Sm<sub>2</sub>Ru<sub>3</sub>Sn<sub>5</sub> (I-43m, no. 217) / r2SCAN meta-GGA / site moments without 4f moments (Ru): 0.09 μB
DyFe6Ga6 (Immm) / r2SCAN meta-GGA / site moments without 4f moments (Dy): -0.15 μB
Tb<sub>2</sub>Ti<sub>3</sub>Ge<sub>4</sub> (Pnma, no. 62) / r2SCAN meta-GGA / site moments without 4f moments (Tb): 0.05 μB
Nd2CoMnO6 (P21/c) / r²SCAN+U / site moments without 4f moments (Co): 2.53 μB / site moments without 4f moments (Mn): 2.76 μB
NdMnO3 (Pnma) / r²SCAN+U / site moments without 4f moments (Mn): 3.36 μB
TbCu(SO4)(OH)3 (#62) / r2SCAN meta-GGA / site moments without 4f moments (Cu): 0.70 μB
Rb<sub>2</sub>PmUTe<sub>4</sub> (P2/m, no. 10) / r²SCAN+rVV10 / site moments without 4f moments (U): 2.82 μB
perovskite-type PrRh3B / r2SCAN meta-GGA / site moments without 4f moments (Rh): 0.22 μB